crystal, symmetry, case, theory, calculated electronic band gap [eV]
GaNiRuZr, F-43m, -, WC, 0.00
β-Al2TiO5, Cmcm, -2% uniaxial strain along [001], vdW-DF3-opt2, 2.95